r2SCAN+rVV10 gives a CoS2(100)/AlInP2(001) [zincblende (100)] junction a shortest distance across of 2.62 Å and an interface dipole of 0.50 eV.

r2SCAN+rVV10 gives P4/mmm MnPd(110) on Pnma PtSi(101) a work of separation of 3.29 J/m², a shortest distance across of 2.49 Å and a contact potential of -0.96 eV.

HSE06+SOC predicts that a Si1−xGex (x = 0.71875)/Si1−xGex (x = 0.59375) heterostructure, strained to Si0.40625Ge0.59375 (001) has an electron barrier from the first layer into the second of -0.095 eV, a hole barrier from the first layer into the second of 0.130 eV, a computed first layer's gap of 0.912 eV and a computed second layer's gap of 0.948 eV.

r2SCAN predicts that Al in place of Ge at the interface of NiGe(101) on Ge(111) (1.79×10¹⁴ per cm²) (remark: an idealized interface; this method failed its lab check) has an energy relative to the main interface site (in place of Ge, in the third atomic layer of NiGe) of 0.00 eV and an energy relative to the main interface site (in place of Ge, in the interior of NiGe) of 0.26 eV.

r2SCAN+rVV10 with dielectric-dependent hybrid r2SCAN band edges predicts that AlInP2(100) [zincblende (110)] with a CuAlSe2(110) overlayer (remark: not checked against measurements) has a valence offset (film less substrate) of -0.05 eV and a conduction offset (film less substrate) of 0.13 eV.

r2SCAN+rVV10 gives a Si2CN4(100)/RuSi(100) junction a work of separation of 1.61 J/m², a shortest distance across of 1.83 Å and an interface dipole of 0.45 eV.

r2SCAN with HSE06 band edges gives the NiSi2/O-terminated diamond(100) interface (remark: this method failed its lab check) an electron barrier of 3.09 eV and a hole barrier of 2.21 eV.

r2SCAN+rVV10 with HSE06 band edges gives AlInAs2(112) [zincblende (110)] with an InGaAs2(100) [zincblende (110)] overlayer, lattice match 4 (remark: not checked against measurements) a valence offset (film less substrate) of 0.31 eV and a conduction offset (film less substrate) of -0.53 eV.

HSE06+SOC gives GaAs/MgS0.875Se0.0625Te0.0625 on Ge(110) a hole barrier from the first layer into the second of 1.836 eV, a computed first layer's gap of 1.306 eV and a computed second layer's gap of 3.610 eV.

r2SCAN+rVV10 with HSE06 band edges predicts that P-3m1 Ba3MgNb2O9(01-11) on Pm-3m PbTiO3(100) has a valence offset (film less substrate) of -1.10 eV and a conduction offset (film less substrate) of 0.45 eV.

r2SCAN+rVV10 with HSE06 band edges gives single-layer ZrSe3 contacted by 1T-TaSe2 (remark: this method failed a lab check: a barrier's change between two contacts, against spectra) an electron barrier of 0.582 eV and a hole barrier of 0.642 eV.

r2SCAN+rVV10 with HSE06 band edges gives K2PdCl4(001) with a CuAlS2(103) overlayer a valence offset (film less substrate) of -0.01 eV and a conduction offset (film less substrate) of 0.07 eV.